| compound | space group | system | theory | remark | net magnetic moment [μB/atom] |
|---|---|---|---|---|---|
| hexagonal Co<sub>5</sub>Fe | P-62m | (10-10) facet, 3.7 Å thick film | DFT-LDA | - | 1.9 |
| tetragonal AsFeK | P4/nmm | (100) facet, 5.8 Å thick film | GGA-PBEsol | - | 0.7 |
| Sr2RuCuO6 | I4/m | (100) surface, 7.9 Å film | r²SCAN | - | 0.2 |
| orthorhombic B<sub>4</sub>OsPu | Cmmm | - | HSE | not the ground state | 0.8 |
| tetragonal Al<sub>5</sub>Co<sub>4</sub>Mn | P4/mmm | (110) facet, 6.0 Å thick film | optPBE-vdW | - | 0.3 |
| rhombohedral Co<sub>5</sub>Ru<sub>2</sub> | R-3m | - | GGA-PBEsol | - | 1.1 |
| RuCoNi2 | R-3m | - | r²SCAN | - | 0.8 |
| tetragonal TiVZn<sub>4</sub> | P4/mmm | (110) facet, 9.6 Å thick film | r²SCAN | doubtful: the cell isn't fully relaxed | 0.3 |
| monoclinic O<sub>4</sub>TaV | P2<sub>1</sub>/c | - | r2SCAN+D3(BJ) | - | 0.3 |
| cubic CoCr<sub>2</sub>Ge | F-43m | (110) facet, 6.0 Å thick film | r²SCAN | doubtful | 1.6 |
| HfTiV2Se8 | C2/m | sheet, 2 layers | HSE06+D3(BJ) | - | 0.2 |
| monoclinic B<sub>3</sub>Fe<sub>4</sub> | C2/c | - | r²SCAN | - | 1.1 |